| Compound | Symmetry | System | Functional | Remark | Result |
|---|---|---|---|---|---|
| Rh | Fm-3m | randomly placed V atoms on Rh sites, 2.9 per 100 lattice sites, atoms at rest, averaged over directions | r2SCAN + Kubo-Greenwood on PBEsol geometries | - | residual electrical resistivity 7.1 micro-ohm cm; ratio of residual resistivity ρ0 to defect content 2.5 μΩ cm per % of sites |
| bixbyite indium sesquioxide | - | substitutional boron on the indium site (B_In), C2-symmetric In site, charge +3, 1 unpaired electron, B relaxed off the site, no free-carrier scattering, 1e20 defects/cm³ | r2SCAN + T-matrix and Boltzmann transport | this method missed its lab check on dopants that give free carriers; leaves out scattering by the defect's spin or reorientation | lattice thermal conductivity κL at 300 K in the mass-only approximation for defect scattering 12.8 W m⁻¹ K⁻¹ |
| amorphous Ga-Zn oxide (Ga:Zn = 1:1) | - | O atom (bonded to 1 Ga and 2 Zn; 3.49 Å from the defect) at an O vacancy (charge 0; the missing O was bonded to 4 Zn; nearest metals Zn at 1.8 Å, Zn at 1.8 Å, Zn at 1.9 Å, Zn at 3.0 Å and Ga at 3.3 Å) | r²SCAN | such values missed their lab check; a learned potential made the glass | ¹⁷O quadrupolar coupling constant C_Q 3.99 MHz; quadrupole asymmetry parameter η 0.49 |
| gaseous ZrF4(OH2) | - | name: aquatetrafluorozirconium | CCSD(T)//ωB97X-D3(BJ) | not checked against measurements; DFT may falsely share the charge between the ion's pieces | adiabatic IP (cation fragments into a weakly bound complex) 11.90 eV |
| gas-phase protolysis Nb((CH3)3CN)(N(CH3)2)3 + CH3OH → Nb((CH3)3CN)(N(CH3)2)2(CH3O) + HN(CH3)2 | - | - | transition-state theory with Eckart tunneling on PW6B95-D3(BJ)//ωB97X-D3(BJ) | the same calculation in ωB97M-V missed its lab check on rates; overstated, as the saddle lies below the reactants | log10(k∞/cm³ molecule⁻¹ s⁻¹) at 100 °C -13.0; log10(k∞/cm³ molecule⁻¹ s⁻¹) at 200 °C -13.4; log10(k∞/cm³ molecule⁻¹ s⁻¹) at 300 °C -13.6; log10(k∞/cm³ molecule⁻¹ s⁻¹) at 400 °C -13.7 |
| the gas-phase protolysis Ru(MeCp)2 + N2H4 → Ru(NH2NH)(MeCp) + MeCpH | - | MeCpH: 1-methylcyclopentadiene | transition-state theory with Eckart tunneling on PBE0-D3(BJ)//ωB97X-D3(BJ) | the same calculation in ωB97M-V missed its lab check on rates; part of the path wasn't followed, so the barrier may be higher | log10(k∞/cm³ molecule⁻¹ s⁻¹) at 100 °C -40.6; log10(k∞/cm³ molecule⁻¹ s⁻¹) at 200 °C -35.0; log10(k∞/cm³ molecule⁻¹ s⁻¹) at 300 °C -31.4; log10(k∞/cm³ molecule⁻¹ s⁻¹) at 400 °C -28.9 |
| clean MgO(100) | - | surface Mg atom (bonded to 5 O, and to N of the adsorbate; 0.1 Å above the adsorbate-free surface's top heavy atom; one of 2 alike) beside intact adsorbed SiH2(NHtBu)2, coverage 0.71 per nm² | PBEsol ΔSCF on r2SCAN+rVV10 geometries | its lab check passed, but had no case like this; its calibration, in a metal, may not carry over | Mg 2p3/2 core-level binding energy (CLBE, from the surface's pre-adsorption vacuum level, aligned to one measured peak) 53.58 eV |
| amorphous InGaO_x (In/Ga = 3/1) | - | O atom (neighbours In at 2.14 Å (which has 5 O), In at 2.19 Å (6 O), In at 2.28 Å (6 O)), defect-free, quenched sample 6, 1 eV broadening, energy scale calibrated to ZnO's measured peak | r2SCAN with a full core hole | not checked against measurements; a learned potential made the glass | σ_peak (O K-edge absorption, 1st of 2 peaks) 1.07 Mb; O K-edge XANES peak height (absolute cross section, 2nd of 2 peaks) 1.06 Mb |
| reaction Ru(Me-amd)2(CO)2* → Ru(CH3NC(CH3)NCH2)(Me-amd)(CO)2* + H* on Ru(10-15) precovered with 11.8 H per nm² | - | 1.69 nm² cell, Me-amd: N,N'-dimethylacetamidinate | optB88-vdW//rev-vdW-DF2 | the same calculation in rev-vdW-DF2 missed its lab check on clean surfaces' barriers; any barrier to entering the layer is left out | ETS − E(gas-phase reactant) -2.94 eV |
| an O vacancy with added 2 H near the interface of amorphous Al2O3 on ZnO(11-20) | - | 0.5 Å into the amorphous Al2O3 from interface 1 | r²SCAN | one site in one model; a lower structure may be missing; the passivant doesn't stay bonded at the defect; not checked against measurements | binding energy of 2 H atoms with respect to free atoms, positive for bound, Fermi level at the ZnO valence-band edge 5.60 eV |
| o-hafnium dioxide | Pca2_1 | substitutional lutetium on the hafnium site (Lu_Hf), charge +1, spin 1, about C1 symmetry, nucleus: Hf with 7 O at 2.02 to 2.18 Å, 3.13 Å from the atom with the most spin | HSE | a lower, rearranged state exists; the electron may be partly the host's own; the isotropic part lacks core polarization | isotropic component of the ¹⁷⁷Hf hyperfine tensor -14.3 MHz; ¹⁷⁷Hf dipolar HFC A_dip (A∥ = A_iso + 2A_dip) 0.38 MHz |
| a bilayer of PtSSe (S-Pt-Se from the bottom) on PtSe2 in AbC BaC stacking | - | sites lettered from the bottom, anions in capitals, strained to a common lattice | HSE06-D3(BJ) on r2SCAN+rVV10 geometries | not checked against measurements | Δφ (electrostatic potential in vacuum, above minus below) 523.1 mV |
| elemental silicon-I | - | interstitial titanium (Ti_i), charge 0, spin 1, about C3v symmetry, nucleus: Ti with 10 Si at 2.43 to 2.78 Å, part of the defect and with the most spin | r2SCAN on HSE06 geometries | transition-metal guests' couplings missed their lab check; the ground state is unsure; much of the isotropic part may be the PAW potential's error; the orbital term is left out, and may be large; in a test radical the isotropic part was over 25% off the all-electron value | ⁴⁷Ti isotropic hyperfine coupling constant -2.24 MHz |
| wurtzite aluminium nitride | - | substitutional iridium on the aluminum site (Ir_Al), charge -1, spin 3/2, about C3v symmetry, nucleus: N with 3 Al at 1.84 to 1.85 Å and 1 Ir at 2.14 Å, 2.14 Å from the atom with the most spin, mean of 3 alike | r2SCAN on HSE06 geometries | in a test radical the isotropic part was over 25% off the all-electron value | isotropic part of the nitrogen-14 hyperfine tensor 7.85 MHz; ¹⁴N anisotropic hyperfine constant b (A∥ = a + 2b) 1.46 MHz |
| surface-hydroxylated (0001) α-Al2O3 (areal density of bridging OH = 15.3 nm⁻²) | - | C atom (in a molecule with no bond to the surface; bonded to H and 2 N; C-N 1.33 to 1.35 Å) of intact adsorbed 1,2,4-triazole, coverage 0.73 per nm² | r2SCAN+rVV10 | - | C–H bond length 1.08 angstrom; height z (z = 0 at the top heavy atom of the adsorbate-free surface) 3.9 angstrom |
| bilayer of H-WSeTe (Te-W-Se from the bottom) on H-WSeTe (Se-W-Te from the bottom) in AbA BaB stacking | - | sites lettered from the bottom, anions in capitals | DFT-LDA | not checked against measurements | calculated energy band gap 1.14 eV |
| NH2O⁻-induced splitting of Ge(OH)3-SiH3 (SiGe model cluster) at its Ge–Si bond under aqueous conditions | - | 3 further explicit waters, etchant at 1 mol/L, associative path | LC-ωPBE-D3(BJ)/SMD//B3LYP-D4 | this method missed its lab check; B3LYP-D4 and ωB97M-V disagree, so the saddle may be misplaced; ωB97M-V's barriers for Ge and SiGe are far above those from measured etch rates | activation free energy at 25 °C (largest rise from the reactants or any earlier minimum) 116.7 kJ/mol; log₁₀(k_TST/s⁻¹) per bond (25 °C, [etchant] = 1 M) -7.6 |
| SiH2N(CH3)2 adsorbed on Si-terminated C54-TiSi2(111) precovered with 8.8 Si per nm² | - | 1.36 nm² cell | rev-vdW-DF2 | this method missed its lab check on clean surfaces | formation energy relative to CH4(g), NH3(g), SiH4(g) and H2(g) 0.71 eV; coverage-induced change in adsorption energy from the clean surface (positive if weaker) 0.36 eV |
| zinc-blende ZnS(110), with one H2S for each top Zn, a third of them split into SH and H | - | Cl atom (bonded to Mo; one of 2 alike) of intact adsorbed MoO2Cl2, coverage 0.82 per nm² | r2SCAN ΔSCF on r2SCAN+rVV10 geometries | not checked against measurements; the surface is metastable, as it has a lower form | ΔBE(Cl 2p3/2) vs. Cl bonded to Mo in MoO2Cl2(g) -3.02 eV; initial-state contribution to the Cl 2p3/2 core-level shift relative to Cl bonded to Mo in gas-phase MoO2Cl2 -1.54 eV; final-state effect on the Cl 2p3/2 core-electron binding energy shift from Cl bonded to Mo in gaseous MoO2Cl2 -1.48 eV |
| SiHCl3* on Si-terminated TaSi2(10-12) precovered with 7.9 Si*/nm² | - | 1.53 nm² cell | rev-vdW-DF2 | this method missed its lab check on clean surfaces | adsorption energy E_ads (negative = bound) -0.49 eV |
| hafnium(IV) silicate | I4_1/amd | nitrogen–silicon complex (N_O–Si_Hf), in its lowest form at each charge | r²SCAN | not checked against measurements | Ω_rel at q = 0 -10.0 Å3 |
| β-Si3N4 | P63/m | Hf on Si's site next to Mg on Si's site, charge -1, spin 1/2, about Cs symmetry, nucleus: Si with 4 N at 1.64 to 1.77 Å, 3.43 Å from the atom with the most spin, mean of 2 alike | HSE | the isotropic part lacks core polarization | eigenvalue of A(²⁹Si) closest to zero 2.64 MHz; intermediate-magnitude principal value of the ²⁹Si hyperfine tensor 4.03 MHz; largest-magnitude principal component of A(²⁹Si) 4.17 MHz |
| gas-phase dissociative ionization e⁻ + PPhCl2 → PPhCl + Cl⁺ + 2 e⁻ | - | - | CCSD(T)//ωB97X-D3(BJ) | not checked against measurements | thermodynamic energy threshold E_thr at 0 K 16.15 eV |
| amorphous multicomponent oxide with In, Ga and Zn cations in a mole ratio of 1:1:2 | - | O atom (of a hydroxyl; neighbours Zn at 2.10 Å (which has 4 O), In at 2.18 Å (6 O), In at 2.35 Å (5 O); H at 0.996 Å; 1.0 Å from the defect) at interstitial H (charge +1; as a hydroxyl; nearest metals Zn at 2.2 Å, Zn at 2.5 Å, In at 2.6 Å, In at 2.8 Å and In at 2.8 Å), 1 eV broadening, energy scale calibrated to ZnO's measured peak | r2SCAN with a full core hole | not checked against measurements; a learned potential made the glass | σ_peak (O K-edge absorption, 1st of 3 peaks) 1.05 Mb; O K-edge XANES peak height (absolute cross section, 2nd of 3 peaks) 1.24 Mb; O K-edge absorption cross section at the 3rd of 3 peaks 0.30 Mb |